Computed values

With PBEsol, we obtain for the (100) surface of Ag2SnSTe2 in Cmc21 (13.2 Å film) an E_surf of 0.1 J m⁻².